Q: What does r2SCAN+rVV10 give for a substrate-free HfO$_{2}$ film 6 cation layers thick, cut parallel to the (001) plane of the tetragonal P42/nmc crystal (indexed on a 3.6 × 3.6 × 5.2 Å cell, with 1 NH3 taken up on each face per 25 Å² cell) (remark: not checked against measurements; the film left that phase as it relaxed, and what it became depends on the search; the bare film is only metastable)?
A: The ΔE$_{ads}$ per NH$_{3}$ vs. the bare slab (exothermic if negative) is -1.799 eV.

Task: estimate the PBEsol on r2SCAN+rVV10 geometries result for a slab model of the orthorhombic Pca21 ZrO$_{2}$ (001) surface (free-standing, 6 cation layers) (polar axis c, with 1 NH3 taken up on each face per 27 Å² cell, faces named by its polarization as cut) (remark: not checked against measurements; the film left that phase as it relaxed, and what it became depends on the search; rough, as the bare film leaves this phase).
Answer: ΔE$_{ads}$ per NH$_{3}$ vs. the bare slab (exothermic if negative) -1.136 eV